DFT results

formula & symmetry & system & theory & remark & result & measured \\
\hline
SrYScTe$_{4}$ & P2/m & - & HSE06 & - & lattice thermal conductivity (LTC) along the highest-LTC direction, HSE06-BTE, 300 K 3.22 W/m-K & - \\
Y$_{2}$HfO$_{5}$ & Cmcm & - & HSE06 & - & lattice thermal conductivity (LTC) along the highest-LTC direction, HSE06-BTE, 300 K 12.78 W/m-K & - \\
byströmite (magnesium antimonate) & - & - & HSE06 & - & lattice thermal conductivity (LTC) along the highest-LTC direction, HSE06-BTE, 300 K 32.08 W/m-K & - \\
YCr(BO$_{3}$)$_{2}$ & R$\bar{3}$ & temperature: 300 & HSE06 & without scattering by spins & lattice thermal conductivity (LTC) along the highest-LTC direction, HSE06-BTE, 300 K 13.75 W/m-K; isotopically pure mean κ$_{L}$ at 300 K (HSE06, BTE) 13.07 W/m-K; aa component of the lattice thermal conductivity tensor at 300 K (phonon Boltzmann equation, DFT-HSE06) 13.75 W/m-K; b-axis lattice thermal conductivity at 300 K (HSE06, phonon BTE) 13.75 W/m-K; lattice thermal conductivity along the c axis at 300 K (BTE, HSE06) 11.37 W/m-K & - \\
MgNi$_{4}$O$_{8}$ & R$\bar{3}$m & temperature: 300 & HSE06 & without scattering by spins, k-mesh untested & lattice thermal conductivity (LTC) along the highest-LTC direction, HSE06-BTE, 300 K 41.88 W/m-K; isotopically pure mean κ$_{L}$ at 300 K (HSE06, BTE) 31.86 W/m-K; aa component of the lattice thermal conductivity tensor at 300 K (phonon Boltzmann equation, DFT-HSE06) 41.88 W/m-K; b-axis lattice thermal conductivity at 300 K (HSE06, phonon BTE) 41.88 W/m-K; lattice thermal conductivity along the c axis at 300 K (BTE, HSE06) 8.44 W/m-K & - \\
sphalerite-type cadmium telluride & - & temperature: 300 & HSE06 & - & lattice thermal conductivity (LTC) along the highest-LTC direction, HSE06-BTE, 300 K 6.83 W/m-K; isotopically pure mean κ$_{L}$ at 300 K (HSE06, BTE) 6.95 W/m-K; τ$_{4ph}$⁻¹/τ$_{tot}$⁻¹ for heat-carrying phonons at T = 300 K (HSE06, Boltzmann equation) 23.7 %; cutoff MFP giving half of the total lattice thermal conductivity at 300 K by the BTE with the HSE06 hybrid functional 187.5 nm; aa component of the lattice thermal conductivity tensor at 300 K (phonon Boltzmann equation, DFT-HSE06) 6.83 W/m-K; b-axis lattice thermal conductivity at 300 K (HSE06, phonon BTE) 6.83 W/m-K & thermal conductivity 5.85 W/(m K) (sphalerite, 300 K) \\
La3YO6 & R-3 & - & HSE06 & - & lattice thermal conductivity (LTC) along the highest-LTC direction, HSE06-BTE, 300 K 7.37 W/m-K & - \\
CaBeSe$_{2}$ & Fdd2 & - & HSE06 & - & lattice thermal conductivity (LTC) along the highest-LTC direction, HSE06-BTE, 300 K 3.65 W/m-K & - \\
CuRhSnS$_{4}$ & P4$_{1}$22 & temperature: 300 & HSE06 & - & lattice thermal conductivity (LTC) along the highest-LTC direction, HSE06-BTE, 300 K 6.24 W/m-K; isotopically pure mean κ$_{L}$ at 300 K (HSE06, BTE) 6.07 W/m-K; τ$_{4ph}$⁻¹/τ$_{tot}$⁻¹ for heat-carrying phonons at T = 300 K (HSE06, Boltzmann equation) 6.7 %; cutoff MFP giving half of the total lattice thermal conductivity at 300 K by the BTE with the HSE06 hybrid functional 111.1 nm; aa component of the lattice thermal conductivity tensor at 300 K (phonon Boltzmann equation, DFT-HSE06) 5.91 W/m-K; b-axis lattice thermal conductivity at 300 K (HSE06, phonon BTE) 5.91 W/m-K & - \\
ZrNF & P21/c & - & HSE06 & - & lattice thermal conductivity (LTC) along the highest-LTC direction, HSE06-BTE, 300 K 8.06 W/m-K & - \\
Ca$_{3}$GaN$_{3}$ & P6$_{3}$/m & - & HSE06 & - & lattice thermal conductivity (LTC) along the highest-LTC direction, HSE06-BTE, 300 K 8.42 W/m-K; Δκ$_{L}$/κ$_{L}$ from natural to isotopically pure composition (HSE06, 300 K) 1.1 % & - \\
Cu$_{2}$HgGeSeS$_{3}$ & Cm & temperature: 300 & HSE06 & - & lattice thermal conductivity (LTC) along the highest-LTC direction, HSE06-BTE, 300 K 2.23 W/m-K; isotopically pure mean κ$_{L}$ at 300 K (HSE06, BTE) 1.92 W/m-K; τ$_{4ph}$⁻¹/τ$_{tot}$⁻¹ for heat-carrying phonons at T = 300 K (HSE06, Boltzmann equation) 22.6 %; cutoff MFP giving half of the total lattice thermal conductivity at 300 K by the BTE with the HSE06 hybrid functional 87.8 nm; aa component of the lattice thermal conductivity tensor at 300 K (phonon Boltzmann equation, DFT-HSE06) 2.23 W/m-K; b-axis lattice thermal conductivity at 300 K (HSE06, phonon BTE) 2.12 W/m-K & - \\
zirconium sulfate & Pnma & temperature: 300 & HSE06 & - & lattice thermal conductivity (LTC) along the highest-LTC direction, HSE06-BTE, 300 K 1.57 W/m-K; isotopically pure mean κ$_{L}$ at 300 K (HSE06, BTE) 1.34 W/m-K; τ$_{4ph}$⁻¹/τ$_{tot}$⁻¹ for heat-carrying phonons at T = 300 K (HSE06, Boltzmann equation) 34.1 %; cutoff MFP giving half of the total lattice thermal conductivity at 300 K by the BTE with the HSE06 hybrid functional 2.5 nm; aa component of the lattice thermal conductivity tensor at 300 K (phonon Boltzmann equation, DFT-HSE06) 1.27 W/m-K; b-axis lattice thermal conductivity at 300 K (HSE06, phonon BTE) 1.57 W/m-K & - \\
Mg2PN3 & Cmc21 & - & HSE06 & - & lattice thermal conductivity (LTC) along the highest-LTC direction, HSE06-BTE, 300 K 32.97 W/m-K & - \\
Sr2MnSbO6 & I4/m & temperature: 300 & HSE06 & without scattering by spins & lattice thermal conductivity (LTC) along the highest-LTC direction, HSE06-BTE, 300 K 3.97 W/m-K; isotopically pure mean κ$_{L}$ at 300 K (HSE06, BTE) 3.73 W/m-K; aa component of the lattice thermal conductivity tensor at 300 K (phonon Boltzmann equation, DFT-HSE06) 3.97 W/m-K; b-axis lattice thermal conductivity at 300 K (HSE06, phonon BTE) 3.97 W/m-K; lattice thermal conductivity along the c axis at 300 K (BTE, HSE06) 3.23 W/m-K & - \\
SrMn$_{2}$P$_{2}$ & I4/mmm & temperature: 300 & HSE06 & without scattering by spins & lattice thermal conductivity (LTC) along the highest-LTC direction, HSE06-BTE, 300 K 4.23 W/m-K; isotopically pure mean κ$_{L}$ at 300 K (HSE06, BTE) 3.49 W/m-K; aa component of the lattice thermal conductivity tensor at 300 K (phonon Boltzmann equation, DFT-HSE06) 4.23 W/m-K; b-axis lattice thermal conductivity at 300 K (HSE06, phonon BTE) 4.23 W/m-K; lattice thermal conductivity along the c axis at 300 K (BTE, HSE06) 1.99 W/m-K & - \\
CuAl$_{3}$As$_{2}$Te$_{2}$ & P$\bar{4}$m2 & - & HSE06 & - & lattice thermal conductivity (LTC) along the highest-LTC direction, HSE06-BTE, 300 K 15.67 W/m-K & - \\
Cu$_{2}$ZnSnTe$_{2}$Se$_{2}$ & C2 & temperature: 300 & HSE06 & - & lattice thermal conductivity (LTC) along the highest-LTC direction, HSE06-BTE, 300 K 5.64 W/m-K; isotopically pure mean κ$_{L}$ at 300 K (HSE06, BTE) 5.41 W/m-K; τ$_{4ph}$⁻¹/τ$_{tot}$⁻¹ for heat-carrying phonons at T = 300 K (HSE06, Boltzmann equation) 13.6 %; cutoff MFP giving half of the total lattice thermal conductivity at 300 K by the BTE with the HSE06 hybrid functional 107.2 nm; aa component of the lattice thermal conductivity tensor at 300 K (phonon Boltzmann equation, DFT-HSE06) 5.22 W/m-K; b-axis lattice thermal conductivity at 300 K (HSE06, phonon BTE) 5.47 W/m-K & - \\
tetragonal silicon disulfide & - & temperature: 300 & HSE06 & - & lattice thermal conductivity (LTC) along the highest-LTC direction, HSE06-BTE, 300 K 15.31 W/m-K; isotopically pure mean κ$_{L}$ at 300 K (HSE06, BTE) 14.09 W/m-K; τ$_{4ph}$⁻¹/τ$_{tot}$⁻¹ for heat-carrying phonons at T = 300 K (HSE06, Boltzmann equation) 11.5 %; cutoff MFP giving half of the total lattice thermal conductivity at 300 K by the BTE with the HSE06 hybrid functional 47.1 nm; aa component of the lattice thermal conductivity tensor at 300 K (phonon Boltzmann equation, DFT-HSE06) 13.12 W/m-K; b-axis lattice thermal conductivity at 300 K (HSE06, phonon BTE) 13.12 W/m-K & - \\
CuPt-ordered InGaP$_{2}$ & R3m & - & HSE06 & - & lattice thermal conductivity (LTC) along the highest-LTC direction, HSE06-BTE, 300 K 50.86 W/m-K & - \\
orthorhombic barium orthosilicate & - & temperature: 300 & HSE06 & - & lattice thermal conductivity (LTC) along the highest-LTC direction, HSE06-BTE, 300 K 0.95 W/m-K; isotopically pure mean κ$_{L}$ at 300 K (HSE06, BTE) 0.90 W/m-K; τ$_{4ph}$⁻¹/τ$_{tot}$⁻¹ for heat-carrying phonons at T = 300 K (HSE06, Boltzmann equation) 24.1 %; cutoff MFP giving half of the total lattice thermal conductivity at 300 K by the BTE with the HSE06 hybrid functional 2.4 nm; aa component of the lattice thermal conductivity tensor at 300 K (phonon Boltzmann equation, DFT-HSE06) 0.95 W/m-K; b-axis lattice thermal conductivity at 300 K (HSE06, phonon BTE) 0.94 W/m-K & - \\
Cu2Ga2Se3S & C2 & - & HSE06 & - & lattice thermal conductivity (LTC) along the highest-LTC direction, HSE06-BTE, 300 K 6.60 W/m-K & - \\
tricalcium aluminate & I4/mmm & - & HSE06 & - & lattice thermal conductivity (LTC) along the highest-LTC direction, HSE06-BTE, 300 K 8.06 W/m-K & - \\
chalcopyrite silver aluminum sulfide & I$\bar{4}$2d & temperature: 300 & HSE06 & - & lattice thermal conductivity (LTC) along the highest-LTC direction, HSE06-BTE, 300 K 1.48 W/m-K; isotopically pure mean κ$_{L}$ at 300 K (HSE06, BTE) 1.44 W/m-K; τ$_{4ph}$⁻¹/τ$_{tot}$⁻¹ for heat-carrying phonons at T = 300 K (HSE06, Boltzmann equation) 28.7 %; cutoff MFP giving half of the total lattice thermal conductivity at 300 K by the BTE with the HSE06 hybrid functional 26.3 nm; aa component of the lattice thermal conductivity tensor at 300 K (phonon Boltzmann equation, DFT-HSE06) 1.48 W/m-K; b-axis lattice thermal conductivity at 300 K (HSE06, phonon BTE) 1.48 W/m-K & - \\
CaGa$_{4}$O$_{7}$ & C2/c & temperature: 300 & HSE06 & - & lattice thermal conductivity (LTC) along the highest-LTC direction, HSE06-BTE, 300 K 11.03 W/m-K; isotopically pure mean κ$_{L}$ at 300 K (HSE06, BTE) 8.51 W/m-K; τ$_{4ph}$⁻¹/τ$_{tot}$⁻¹ for heat-carrying phonons at T = 300 K (HSE06, Boltzmann equation) 7.1 %; cutoff MFP giving half of the total lattice thermal conductivity at 300 K by the BTE with the HSE06 hybrid functional 48.4 nm; aa component of the lattice thermal conductivity tensor at 300 K (phonon Boltzmann equation, DFT-HSE06) 7.20 W/m-K; b-axis lattice thermal conductivity at 300 K (HSE06, phonon BTE) 7.14 W/m-K & - \\
wurtzite AlN & P63mc & - & HSE06 & - & lattice thermal conductivity (LTC) along the highest-LTC direction, HSE06-BTE, 300 K 351.21 W/m-K & - \\
BeSiP2 & I-42d & - & HSE06 & - & lattice thermal conductivity (LTC) along the highest-LTC direction, HSE06-BTE, 300 K 143.27 W/m-K & - \\
MnFeGaO$_{4}$ & Imma & temperature: 300 & HSE06 & without scattering by spins & lattice thermal conductivity (LTC) along the highest-LTC direction, HSE06-BTE, 300 K 16.60 W/m-K; isotopically pure mean κ$_{L}$ at 300 K (HSE06, BTE) 16.31 W/m-K; aa component of the lattice thermal conductivity tensor at 300 K (phonon Boltzmann equation, DFT-HSE06) 16.20 W/m-K; b-axis lattice thermal conductivity at 300 K (HSE06, phonon BTE) 16.60 W/m-K; lattice thermal conductivity along the c axis at 300 K (BTE, HSE06) 15.95 W/m-K & - \\
SrCu$_{2}$O$_{2}$ & I4$_{1}$/amd & - & HSE06 & - & lattice thermal conductivity (LTC) along the highest-LTC direction, HSE06-BTE, 300 K 2.43 W/m-K & - \\
Sr$_{2}$HfO$_{4}$ & P4$_{2}$/ncm & temperature: 300 & HSE06 & - & lattice thermal conductivity (LTC) along the highest-LTC direction, HSE06-BTE, 300 K 2.67 W/m-K; isotopically pure mean κ$_{L}$ at 300 K (HSE06, BTE) 2.25 W/m-K; τ$_{4ph}$⁻¹/τ$_{tot}$⁻¹ for heat-carrying phonons at T = 300 K (HSE06, Boltzmann equation) 12.1 %; cutoff MFP giving half of the total lattice thermal conductivity at 300 K by the BTE with the HSE06 hybrid functional 6.0 nm; aa component of the lattice thermal conductivity tensor at 300 K (phonon Boltzmann equation, DFT-HSE06) 2.67 W/m-K; b-axis lattice thermal conductivity at 300 K (HSE06, phonon BTE) 2.67 W/m-K & - \\
Ba$_{3}$SbBO$_{3}$ & P6$_{3}$/mmc & temperature: 300 & HSE06 & - & lattice thermal conductivity (LTC) along the highest-LTC direction, HSE06-BTE, 300 K 1.66 W/m-K; isotopically pure mean κ$_{L}$ at 300 K (HSE06, BTE) 1.62 W/m-K; τ$_{4ph}$⁻¹/τ$_{tot}$⁻¹ for heat-carrying phonons at T = 300 K (HSE06, Boltzmann equation) 9.9 %; cutoff MFP giving half of the total lattice thermal conductivity at 300 K by the BTE with the HSE06 hybrid functional 25.8 nm; aa component of the lattice thermal conductivity tensor at 300 K (phonon Boltzmann equation, DFT-HSE06) 1.66 W/m-K; b-axis lattice thermal conductivity at 300 K (HSE06, phonon BTE) 1.66 W/m-K & - \\
Zn2SiO5 & Imm2 & temperature: 300 & HSE06 & - & lattice thermal conductivity (LTC) along the highest-LTC direction, HSE06-BTE, 300 K 10.00 W/m-K; isotopically pure mean κ$_{L}$ at 300 K (HSE06, BTE) 9.50 W/m-K; τ$_{4ph}$⁻¹/τ$_{tot}$⁻¹ for heat-carrying phonons at T = 300 K (HSE06, Boltzmann equation) 12.8 %; cutoff MFP giving half of the total lattice thermal conductivity at 300 K by the BTE with the HSE06 hybrid functional 110.1 nm; aa component of the lattice thermal conductivity tensor at 300 K (phonon Boltzmann equation, DFT-HSE06) 9.69 W/m-K; b-axis lattice thermal conductivity at 300 K (HSE06, phonon BTE) 8.42 W/m-K & - \\